Relaxed structures from a DFT study of In on Zn's site next to interstitial H in ZnO (P63mc)

They can include metastable forms and reference structures, such as a clean host or a free molecule. Learned potentials proposed many of the starting structures, and made any amorphous part.

A periodic cell (HInO70Zn69), relaxed in HSE06:
141
Lattice="0 11.2078 -5.2115 8.0885 -8.4059 -5.2115 -8.0885 -8.4059 -5.2115" pbc="T T T"
O -0.009 -9.343 -13.655
O 0.08 -3.782 -13.496
Zn -0.005 -7.475 -13.024
Zn -1.643 -4.668 -12.992
Zn 1.695 -4.727 -12.96
Zn -3.218 -1.878 -13.043
Zn 3.224 -1.872 -13.035
Zn -0.018 -1.847 -12.993
O 0.102 -12.932 -11.18
O 1.638 -10.22 -11.061
O 3.235 -7.466 -11.064
O -3.233 -1.868 -11.053
O 3.222 -1.879 -11.06
O -4.853 0.944 -11.058
O 1.62 0.939 -11.051
O 4.819 0.885 -11.06
O -1.621 -10.306 -11.033
O -3.231 -7.48 -11.046
O -0.005 -7.48 -11.047
O -1.619 -4.679 -11.023
O 1.633 -4.7 -11.001
O 0.002 -1.865 -11.023
O -1.615 0.952 -11.024
In -0.132 -14.871 -10.397
Zn -1.64 -12.189 -10.398
Zn 1.681 -12.068 -10.432
Zn -0.011 -9.353 -10.421
Zn 1.616 -6.569 -10.396
Zn -1.617 -6.547 -10.411
Zn -3.242 -3.736 -10.432
Zn 0.009 -3.744 -10.429
Zn 3.238 -3.736 -10.417
Zn 4.839 -0.968 -10.415
Zn -4.849 -0.933 -10.444
Zn -1.623 -0.926 -10.427
Zn 1.623 -0.926 -10.417
Zn -6.474 1.84 -10.423
Zn 6.441 1.77 -10.427
Zn -3.238 1.872 -10.418
Zn 0.01 1.872 -10.412
Zn 3.241 1.876 -10.422
H -1.627 -14.007 -9.745
O 1.607 -12.143 -8.454
O 4.839 -6.532 -8.485
O -6.44 -3.706 -8.488
O -3.233 -3.74 -8.451
O 3.221 -3.719 -8.454
O 6.458 -3.726 -8.486
O -4.848 -0.934 -8.467
O -6.467 1.847 -8.452
O 6.472 1.874 -8.451
O -4.846 4.664 -8.453
O -1.615 4.673 -8.454
O -1.614 -12.076 -8.381
O -3.243 -9.322 -8.44
O 0.008 -9.326 -8.442
O 3.239 -9.335 -8.438
O -4.863 -6.537 -8.433
O -1.616 -6.542 -8.434
O 1.628 -6.545 -8.423
O 0.001 -3.741 -8.448
O -1.618 -0.935 -8.444
O 1.62 -0.933 -8.442
O 4.858 -0.938 -8.438
O 3.23 1.847 -8.443
O -3.236 1.868 -8.442
O 0.003 1.866 -8.433
O 4.804 4.635 -8.382
O 1.606 4.667 -8.443
Zn 4.842 -4.664 -7.852
Zn -4.849 -10.278 -7.829
Zn 1.617 -10.27 -7.816
Zn 4.846 -10.291 -7.824
Zn -1.618 -10.227 -7.792
Zn -3.238 -7.463 -7.815
Zn 0.007 -7.467 -7.806
Zn 3.251 -7.468 -7.793
Zn -4.854 -4.66 -7.83
Zn -1.615 -4.668 -7.828
Zn 1.621 -4.669 -7.82
Zn -6.467 -1.853 -7.826
Zn -3.239 -1.873 -7.837
Zn 0.003 -1.875 -7.836
Zn 3.235 -1.864 -7.808
Zn 6.468 -1.881 -7.8
Zn -4.846 0.918 -7.825
Zn -1.616 0.931 -7.825
Zn 1.615 0.925 -7.809
Zn 4.854 0.931 -7.813
Zn -3.224 3.738 -7.833
Zn -0.005 3.736 -7.824
Zn 3.201 3.708 -7.805
Zn -1.62 6.542 -7.833
Zn 1.624 6.539 -7.837
O 6.398 -7.64 -5.97
O 4.779 -4.628 -5.907
O -3.245 -1.873 -5.858
O 0.005 -1.873 -5.856
O -3.239 3.744 -5.859
O -1.621 6.543 -5.856
O 1.621 6.545 -5.859
O -6.503 -7.459 -5.828
O -3.242 -7.469 -5.835
O 0.008 -7.471 -5.829
O 3.265 -7.458 -5.816
O -4.84 -4.67 -5.849
O -1.619 -4.674 -5.848
O 1.6 -4.673 -5.842
O 3.224 -1.845 -5.832
O -1.618 0.932 -5.842
O 1.614 0.936 -5.828
O 0 3.738 -5.841
O 3.233 3.717 -5.826
O 0.007 9.317 -5.844
Zn -1.619 -0.951 -5.255
Zn -4.84 -6.525 -5.212
Zn -1.611 -6.538 -5.221
Zn 1.633 -6.536 -5.212
Zn 4.886 -6.496 -5.188
Zn -3.225 -3.734 -5.223
Zn -0.007 -3.737 -5.222
Zn 3.207 -3.719 -5.225
Zn -4.833 -0.911 -5.203
Zn 1.605 -0.932 -5.21
Zn 4.859 -0.946 -5.208
Zn -3.242 1.878 -5.245
Zn -0.003 1.871 -5.224
Zn 3.241 1.856 -5.205
Zn -1.624 4.677 -5.244
Zn 1.629 4.679 -5.246
Zn 0.001 7.45 -5.211
O -1.625 -0.984 -3.284
O -3.247 -3.75 -3.247
O 0 -3.741 -3.244
O 3.244 -3.736 -3.24
O 1.61 -0.934 -3.224
O -0.012 1.872 -3.229
Zn -1.652 0.89 -2.716
Zn 0.014 3.783 -2.713
Zn -0.008 -1.879 -2.613
Zn 1.61 0.932 -2.633

A periodic cell (HInO70Zn69, charge +1, net moment 1 μB), relaxed in HSE06:
141
Lattice="0 11.2078 -5.2115 8.0885 -8.4059 -5.2115 -8.0885 -8.4059 -5.2115" pbc="T T T"
O 0 -9.332 -13.654
O 0 -3.731 -13.63
Zn -1.643 -4.68 -13.082
Zn 1.643 -4.68 -13.082
Zn 0 -1.848 -13.054
Zn 0 -7.467 -13.036
Zn -3.242 -1.866 -13.036
Zn 3.242 -1.866 -13.036
O -1.618 -10.272 -11.052
O 1.618 -10.272 -11.052
O -3.259 -7.482 -11.061
O 0 -7.463 -11.051
O 3.259 -7.482 -11.061
O -1.649 -4.69 -11.097
O 1.649 -4.69 -11.097
O -3.243 -1.869 -11.056
O 3.243 -1.869 -11.056
O -1.619 0.956 -11.064
O 1.618 0.956 -11.063
O 0 -13.073 -11.037
O 0 -1.85 -11.034
O -4.848 0.935 -11.04
O 4.848 0.935 -11.04
Zn 0 -3.749 -10.668
Zn -1.646 -6.561 -10.46
Zn 1.646 -6.561 -10.46
Zn -1.65 -0.904 -10.475
Zn 1.649 -0.904 -10.474
Zn 0 -14.938 -10.409
Zn -1.619 -12.137 -10.425
Zn 1.619 -12.137 -10.425
Zn 0 -9.337 -10.436
Zn -3.241 -3.736 -10.442
Zn 3.24 -3.736 -10.442
Zn -4.861 -0.933 -10.424
Zn 4.861 -0.933 -10.424
Zn -6.472 1.867 -10.432
Zn -3.24 1.881 -10.426
Zn 0 1.871 -10.421
Zn 3.239 1.881 -10.425
Zn 6.472 1.866 -10.432
H -0.001 -5.292 -8.926
O 0 -4.35 -8.672
O -3.247 -9.358 -8.456
O 0 -9.359 -8.457
O 3.246 -9.359 -8.455
O -1.627 -6.586 -8.461
O 1.627 -6.586 -8.461
O -3.258 -3.725 -8.455
O 3.257 -3.725 -8.455
O -1.683 -0.871 -8.472
O 1.682 -0.872 -8.471
O -6.47 1.86 -8.455
O 6.47 1.86 -8.455
O -4.841 4.683 -8.46
O 4.841 4.683 -8.46
O -1.623 -12.142 -8.443
O 1.623 -12.142 -8.442
O -4.854 -6.534 -8.44
O 4.854 -6.534 -8.439
O -6.483 -3.729 -8.443
O 6.483 -3.729 -8.442
O -4.868 -0.93 -8.448
O 4.868 -0.93 -8.447
O -3.248 1.894 -8.45
O 0 1.876 -8.443
O 3.247 1.893 -8.45
O -1.615 4.674 -8.436
O 1.614 4.674 -8.436
Zn -4.855 -10.28 -7.799
Zn -1.623 -10.272 -7.832
Zn 1.623 -10.272 -7.832
Zn 4.855 -10.281 -7.799
Zn -3.258 -7.507 -7.825
Zn 0 -7.522 -7.803
Zn 3.258 -7.507 -7.825
Zn -4.888 -4.668 -7.819
Zn 4.887 -4.668 -7.819
Zn -6.483 -1.863 -7.819
Zn -3.282 -1.862 -7.81
In -0.001 -1.93 -7.834
Zn 3.282 -1.862 -7.81
Zn 6.483 -1.863 -7.819
Zn -4.852 0.937 -7.83
Zn 4.851 0.937 -7.83
Zn -1.638 1.004 -7.802
Zn 1.637 1.004 -7.802
Zn 0 3.747 -7.805
Zn -3.238 3.754 -7.811
Zn 3.237 3.754 -7.811
Zn -1.616 6.537 -7.801
Zn 1.616 6.537 -7.802
Zn -1.804 -4.765 -7.74
Zn 1.803 -4.765 -7.74
O -3.231 -7.463 -5.851
O 3.231 -7.463 -5.85
O -6.47 -7.463 -5.82
O 0 -7.466 -5.836
O 6.47 -7.463 -5.82
O -4.847 -4.657 -5.843
O -1.621 -4.669 -5.817
O 1.621 -4.669 -5.817
O 4.847 -4.658 -5.843
O -3.225 -1.867 -5.84
O 3.225 -1.867 -5.84
O -1.615 0.941 -5.833
O 1.614 0.941 -5.833
O -3.228 3.74 -5.835
O 0 3.734 -5.833
O 3.228 3.74 -5.835
O -1.614 6.539 -5.83
O 1.614 6.539 -5.831
O 0 9.341 -5.837
O 0 -1.842 -5.735
Zn -1.619 -6.554 -5.192
Zn 1.619 -6.554 -5.192
Zn -4.845 -6.527 -5.223
Zn 4.845 -6.528 -5.224
Zn 0 -3.757 -5.169
Zn -3.246 -3.723 -5.186
Zn 3.246 -3.724 -5.187
Zn -4.855 -0.94 -5.219
Zn -1.659 -0.9 -5.157
Zn 1.659 -0.9 -5.157
Zn 4.854 -0.939 -5.219
Zn -3.233 1.878 -5.206
Zn 0 1.875 -5.193
Zn 3.233 1.878 -5.206
Zn -1.611 4.674 -5.208
Zn 1.611 4.674 -5.208
Zn 0 7.477 -5.208
O -3.228 -3.735 -3.222
O 0 -3.735 -3.214
O 3.228 -3.734 -3.222
O -1.624 -0.923 -3.199
O 1.624 -0.923 -3.2
O 0 1.872 -3.219
Zn 0 -1.863 -2.6
Zn -1.615 0.947 -2.583
Zn 1.614 0.947 -2.583
Zn 0 3.739 -2.594

A periodic cell (HInO70Zn69, charge +2), relaxed in HSE06:
141
Lattice="0 11.2078 -5.2115 8.0885 -8.4059 -5.2115 -8.0885 -8.4059 -5.2115" pbc="T T T"
O -0.004 -9.34 -13.644
O 0.001 -3.722 -13.624
Zn 0 -7.471 -13.036
Zn -1.624 -4.672 -13.042
Zn 1.624 -4.667 -13.044
Zn -3.249 -1.861 -13.03
Zn -0.004 -1.864 -13.002
Zn 3.216 -1.888 -12.994
O 1.63 -10.3 -11.057
O -3.241 -7.482 -11.051
O 0.019 -7.486 -11.053
O 3.271 -7.484 -11.069
O -1.623 -4.688 -11.055
O 1.641 -4.675 -11.059
O -4.855 0.95 -11.051
O -1.613 0.971 -11.069
O 1.629 0.963 -11.058
O -0.018 -13.08 -11.039
O -1.625 -10.291 -11.045
O -3.254 -1.867 -11.034
O 0.01 -1.862 -10.977
O 3.252 -1.872 -11.031
O 4.856 0.935 -11.045
Zn -3.243 -3.756 -10.46
Zn 0.004 -3.78 -10.501
Zn -4.884 -0.914 -10.455
Zn -1.645 -0.893 -10.525
Zn 1.662 -0.896 -10.487
Zn -0.009 -14.94 -10.396
Zn -1.631 -12.152 -10.4
Zn 1.583 -12.165 -10.399
Zn -0.025 -9.352 -10.441
Zn 3.039 -9.234 -10.357
Zn -1.615 -6.564 -10.445
Zn 1.622 -6.532 -10.446
Zn 3.249 -3.739 -10.416
Zn 4.871 -0.927 -10.416
Zn -6.482 1.865 -10.421
Zn -3.24 1.893 -10.447
Zn 0.007 1.891 -10.438
Zn 3.254 1.883 -10.418
Zn 6.472 1.87 -10.411
O 3.265 -9.356 -8.462
O -3.242 -9.347 -8.454
O 0.02 -9.349 -8.465
O -1.614 -6.572 -8.461
O 1.641 -6.574 -8.469
O 0 -3.815 -8.473
O -3.233 -3.744 -8.462
O -4.896 -0.909 -8.454
O -1.671 -0.882 -8.493
O 1.702 -0.88 -8.471
O -3.248 1.895 -8.466
O 0.007 1.872 -8.456
O -4.853 4.679 -8.459
O -1.616 4.684 -8.47
O 1.616 4.676 -8.452
O -1.616 -12.141 -8.412
O 1.617 -12.144 -8.42
O -4.861 -6.545 -8.449
O 4.862 -6.538 -8.447
O -6.477 -3.741 -8.447
O 3.229 -3.737 -8.438
O 6.468 -3.743 -8.44
O 4.879 -0.924 -8.443
O -6.476 1.876 -8.443
O 3.26 1.89 -8.447
O 6.477 1.871 -8.438
O 4.853 4.683 -8.431
Zn -3.317 -1.862 -7.997
In 0.022 -1.859 -7.883
Zn -4.854 -10.272 -7.815
Zn -1.614 -10.256 -7.843
Zn 1.62 -10.274 -7.814
Zn 4.871 -10.284 -7.793
Zn -3.248 -7.486 -7.834
Zn 0.013 -7.488 -7.836
Zn 3.262 -7.475 -7.803
Zn -4.87 -4.681 -7.839
Zn -1.659 -4.743 -7.842
Zn 1.663 -4.737 -7.817
Zn 4.86 -4.671 -7.804
Zn -6.497 -1.883 -7.834
Zn 3.315 -1.88 -7.812
Zn 6.479 -1.879 -7.813
Zn 4.865 0.941 -7.815
Zn -4.857 0.964 -7.845
Zn -1.638 1.017 -7.834
Zn 1.65 1.015 -7.81
Zn -3.235 3.762 -7.827
Zn -0.001 3.753 -7.829
Zn 3.236 3.755 -7.817
Zn -1.601 6.524 -7.78
Zn 1.619 6.534 -7.807
H -2.182 -2.618 -6.159
O -2.935 -2.037 -5.954
O 0.006 -7.453 -5.859
O -3.235 -7.445 -5.855
O -4.905 -4.699 -5.854
O 1.61 -4.667 -5.851
O -1.637 -4.623 -5.855
O -1.608 0.968 -5.862
O -3.231 3.743 -5.851
O -0.003 3.748 -5.855
O -6.5 -7.481 -5.837
O 3.241 -7.465 -5.842
O 6.465 -7.467 -5.809
O 4.844 -4.669 -5.831
O -0.005 -1.869 -5.813
O 3.226 -1.875 -5.846
O 1.608 0.928 -5.844
O 3.223 3.729 -5.84
O -1.614 6.533 -5.823
O 1.607 6.537 -5.836
O -0.006 9.333 -5.82
Zn -4.883 -6.582 -5.223
Zn -1.607 -6.542 -5.231
Zn 1.627 -6.542 -5.212
Zn 4.85 -6.53 -5.194
Zn 0.018 -3.785 -5.16
Zn 3.233 -3.74 -5.203
Zn 1.669 -0.911 -5.173
Zn 4.853 -0.94 -5.217
Zn -3.226 1.899 -5.203
Zn 0.02 1.907 -5.206
Zn 3.239 1.866 -5.214
Zn -1.615 4.668 -5.201
Zn 1.612 4.672 -5.215
Zn -0.004 7.469 -5.196
Zn -3.329 -3.973 -5.08
Zn -1.525 -0.781 -5.096
O -3.24 -3.75 -3.185
O -0.005 -3.732 -3.217
O 3.224 -3.732 -3.229
O -1.61 -0.919 -3.189
O 1.609 -0.933 -3.223
O -0.005 1.87 -3.236
Zn 0.013 -1.873 -2.569
Zn 1.607 0.94 -2.599
Zn -1.612 0.966 -2.557
Zn -0.006 3.735 -2.594

A periodic cell (HInO70Zn69), relaxed in HSE06:
141
Lattice="0 11.2078 -5.2115 8.0885 -8.4059 -5.2115 -8.0885 -8.4059 -5.2115" pbc="T T T"
O 0 -9.333 -13.656
O 0 -3.739 -13.65
Zn -1.64 -4.685 -13.09
Zn 1.64 -4.685 -13.09
Zn 0 -1.856 -13.066
Zn 0 -7.466 -13.03
Zn -3.236 -1.864 -13.034
Zn 3.236 -1.863 -13.033
O -1.616 -10.266 -11.054
O 1.615 -10.266 -11.055
O -3.264 -7.487 -11.065
O 3.264 -7.487 -11.065
O -1.656 -4.697 -11.121
O 1.656 -4.698 -11.12
O -3.23 -1.864 -11.057
O 0 -1.856 -11.073
O 3.23 -1.865 -11.056
O -1.615 0.948 -11.061
O 1.615 0.948 -11.061
O 0 -13.069 -11.044
O 0 -7.454 -11.044
O -4.844 0.928 -11.035
O 4.844 0.928 -11.035
Zn 0.001 -3.743 -10.63
Zn -1.662 -6.559 -10.452
Zn 1.662 -6.56 -10.452
Zn 0 -14.936 -10.421
Zn -1.622 -12.133 -10.434
Zn 1.622 -12.133 -10.433
Zn 0 -9.33 -10.431
Zn -3.224 -3.731 -10.439
Zn 3.224 -3.731 -10.438
Zn -4.848 -0.94 -10.418
Zn -1.625 -0.915 -10.433
Zn 1.626 -0.915 -10.433
Zn 4.849 -0.94 -10.418
Zn -6.471 1.862 -10.441
Zn -3.232 1.869 -10.413
Zn 0 1.863 -10.409
Zn 3.232 1.868 -10.413
Zn 6.471 1.862 -10.441
H -0.001 -5.549 -9.084
O 0 -4.618 -8.814
O -1.623 -12.144 -8.457
O 1.623 -12.144 -8.456
O -3.248 -9.373 -8.453
O 0 -9.374 -8.457
O 3.248 -9.373 -8.452
O -1.655 -6.634 -8.451
O 1.655 -6.635 -8.451
O -3.243 -3.736 -8.456
O 3.243 -3.736 -8.455
O -1.679 -0.831 -8.457
O 1.678 -0.833 -8.457
O -6.468 1.848 -8.462
O 6.468 1.848 -8.462
O -4.845 4.687 -8.462
O 4.844 4.687 -8.462
O -4.856 -6.532 -8.435
O 4.856 -6.533 -8.434
O -6.477 -3.729 -8.441
O 6.476 -3.729 -8.44
O -4.855 -0.942 -8.443
O 4.856 -0.942 -8.443
O -3.249 1.904 -8.44
O 0 1.901 -8.434
O 3.249 1.903 -8.44
O -1.618 4.679 -8.436
O 1.617 4.678 -8.436
Zn -4.854 -10.29 -7.797
Zn -1.623 -10.282 -7.824
Zn 1.623 -10.281 -7.824
Zn 4.855 -10.29 -7.797
Zn -3.271 -7.521 -7.811
Zn 0 -7.535 -7.798
Zn 3.271 -7.522 -7.81
Zn -4.867 -4.663 -7.821
Zn -1.721 -4.741 -7.775
Zn 1.721 -4.742 -7.774
Zn 4.867 -4.663 -7.821
In -0.002 -2.054 -7.828
Zn -6.475 -1.86 -7.82
Zn -3.234 -1.862 -7.814
Zn 3.235 -1.862 -7.815
Zn 6.475 -1.86 -7.82
Zn -4.843 0.929 -7.834
Zn 4.843 0.929 -7.834
Zn -1.628 1.003 -7.791
Zn 1.627 1.002 -7.791
Zn -3.241 3.761 -7.809
Zn 0 3.76 -7.802
Zn 3.24 3.76 -7.809
Zn -1.613 6.543 -7.81
Zn 1.614 6.543 -7.811
O 0 9.342 -5.853
O -6.468 -7.464 -5.819
O -3.237 -7.475 -5.836
O -0.001 -7.476 -5.831
O 3.237 -7.476 -5.835
O 6.469 -7.464 -5.819
O -4.846 -4.656 -5.845
O -1.618 -4.681 -5.826
O 1.618 -4.683 -5.826
O 4.846 -4.657 -5.845
O -3.227 -1.865 -5.835
O 3.227 -1.865 -5.835
O -1.621 0.967 -5.817
O 1.621 0.967 -5.817
O 0 3.748 -5.826
O -3.234 3.752 -5.831
O 3.234 3.752 -5.832
O -1.617 6.545 -5.833
O 1.618 6.545 -5.833
O 0 -1.791 -5.661
Zn -1.619 -6.553 -5.198
Zn 1.618 -6.554 -5.198
Zn -4.843 -6.524 -5.222
Zn 4.843 -6.525 -5.223
Zn -3.232 -3.726 -5.201
Zn 0 -3.721 -5.205
Zn 3.231 -3.727 -5.202
Zn -4.851 -0.943 -5.216
Zn -1.657 -0.886 -5.159
Zn 1.657 -0.886 -5.159
Zn 4.851 -0.943 -5.216
Zn -3.241 1.89 -5.201
Zn 0 1.884 -5.19
Zn 3.24 1.89 -5.202
Zn -1.617 4.681 -5.207
Zn 1.617 4.681 -5.207
Zn 0 7.483 -5.213
O -3.23 -3.74 -3.228
O 0 -3.736 -3.228
O 3.23 -3.74 -3.229
O -1.636 -0.916 -3.185
O 1.637 -0.916 -3.185
O 0 1.878 -3.212
Zn 0 -1.859 -2.629
Zn -1.616 0.95 -2.584
Zn 1.615 0.95 -2.584
Zn 0 3.746 -2.599

A periodic cell (HInO70Zn69, charge +1, net moment 1 μB), relaxed in HSE06:
141
Lattice="0 11.2078 -5.2115 8.0885 -8.4059 -5.2115 -8.0885 -8.4059 -5.2115" pbc="T T T"
O -0.001 -9.336 -13.671
O 0.031 -3.755 -13.588
Zn 0.001 -7.475 -13.034
Zn -1.647 -4.699 -12.981
Zn 1.676 -4.71 -12.981
Zn -3.246 -1.863 -13.009
Zn 3.232 -1.873 -13.032
Zn 0.006 -1.83 -12.977
O 0.028 -12.983 -11.115
O -1.619 -10.264 -11.062
O 1.622 -10.243 -11.068
O -3.229 -7.467 -11.06
O -0.001 -7.467 -11.061
O 3.231 -7.465 -11.061
O 3.222 -1.877 -11.059
O -4.832 0.923 -11.065
O 1.611 0.925 -11.055
O 4.826 0.91 -11.066
O -1.615 -4.674 -11.032
O 1.619 -4.679 -11.03
O -3.225 -1.875 -11.045
O 0 -1.872 -11.027
O -1.61 0.927 -11.047
In -0.028 -14.929 -10.452
Zn -1.654 -12.1 -10.432
Zn 1.669 -12.078 -10.427
Zn -0.001 -9.33 -10.429
Zn 1.614 -6.55 -10.412
Zn -1.614 -6.546 -10.413
Zn -3.235 -3.738 -10.412
Zn 0.004 -3.742 -10.407
Zn 3.234 -3.735 -10.418
Zn 4.84 -0.955 -10.432
Zn -4.845 -0.944 -10.43
Zn -1.618 -0.932 -10.405
Zn 1.622 -0.932 -10.408
Zn -6.445 1.807 -10.429
Zn 6.441 1.786 -10.431
Zn -3.222 1.858 -10.418
Zn 0.003 1.861 -10.41
Zn 3.223 1.857 -10.425
H -1.754 -13.932 -9.517
O 1.61 -12.149 -8.458
O -3.233 -9.339 -8.453
O 0.002 -9.342 -8.453
O 3.231 -9.343 -8.451
O 4.836 -6.536 -8.462
O -6.451 -3.72 -8.466
O 6.459 -3.724 -8.467
O -4.847 -0.932 -8.456
O 4.85 -0.932 -8.455
O -6.468 1.863 -8.46
O 6.473 1.873 -8.461
O -4.854 4.664 -8.455
O -1.614 -12.128 -8.432
O -4.84 -6.535 -8.45
O -1.611 -6.542 -8.442
O 1.615 -6.542 -8.44
O -3.23 -3.738 -8.44
O 0 -3.739 -8.437
O 3.226 -3.73 -8.446
O -1.617 -0.931 -8.432
O 1.618 -0.931 -8.435
O -3.231 1.866 -8.442
O 0.002 1.866 -8.432
O 3.233 1.861 -8.446
O -1.614 4.667 -8.445
O 1.614 4.666 -8.443
O 4.845 4.658 -8.433
Zn 4.845 -4.665 -7.852
Zn -4.842 -10.284 -7.833
Zn 1.616 -10.272 -7.817
Zn 4.84 -10.291 -7.834
Zn -1.615 -10.246 -7.807
Zn -3.224 -7.475 -7.823
Zn 0.003 -7.477 -7.813
Zn 3.226 -7.478 -7.822
Zn -4.848 -4.666 -7.827
Zn -1.614 -4.675 -7.816
Zn 1.616 -4.674 -7.817
Zn -6.467 -1.852 -7.835
Zn -3.236 -1.87 -7.822
Zn 0.002 -1.872 -7.82
Zn 3.236 -1.866 -7.819
Zn 6.468 -1.857 -7.833
Zn -4.845 0.926 -7.824
Zn -1.614 0.934 -7.806
Zn 1.616 0.932 -7.805
Zn 4.85 0.93 -7.824
Zn -3.226 3.734 -7.824
Zn -0.002 3.732 -7.811
Zn 3.212 3.72 -7.815
Zn -1.62 6.538 -7.832
Zn 1.617 6.537 -7.832
O -6.426 -7.5 -5.863
O 6.405 -7.546 -5.903
O 4.834 -4.66 -5.875
O -1.62 6.545 -5.853
O 1.623 6.544 -5.853
O -3.218 -7.486 -5.844
O 0.003 -7.485 -5.837
O 3.226 -7.48 -5.84
O -4.859 -4.678 -5.845
O -1.62 -4.679 -5.839
O 1.615 -4.678 -5.839
O -3.244 -1.874 -5.845
O 0.002 -1.875 -5.843
O 3.239 -1.865 -5.841
O -1.615 0.934 -5.82
O 1.618 0.937 -5.82
O -3.241 3.742 -5.848
O 0.002 3.733 -5.825
O 3.243 3.736 -5.843
O 0.003 9.342 -5.849
Zn -4.792 -6.533 -5.212
Zn -1.603 -6.544 -5.212
Zn 1.607 -6.542 -5.211
Zn 4.801 -6.529 -5.221
Zn -3.23 -3.739 -5.223
Zn -0.003 -3.742 -5.22
Zn 3.218 -3.73 -5.223
Zn -1.619 -0.95 -5.236
Zn -4.844 -0.919 -5.217
Zn 1.616 -0.943 -5.226
Zn 4.85 -0.924 -5.219
Zn -3.245 1.875 -5.234
Zn 0.001 1.868 -5.204
Zn 3.246 1.87 -5.221
Zn -1.624 4.679 -5.239
Zn 1.629 4.679 -5.236
Zn 0.001 7.462 -5.227
O -1.624 -0.963 -3.254
O -3.245 -3.75 -3.246
O 0 -3.742 -3.241
O 3.242 -3.744 -3.245
O 1.621 -0.95 -3.24
O -0.001 1.867 -3.186
Zn -1.655 0.902 -2.701
Zn 1.649 0.914 -2.674
Zn 0.006 3.781 -2.701
Zn -0.001 -1.879 -2.622
